Simulation summary

With rev-vdW-DF2, we obtain for RuO4 in P-43n a relative energy of a competing C2/c phase (this structure = 0) of 0.000 eV/atom.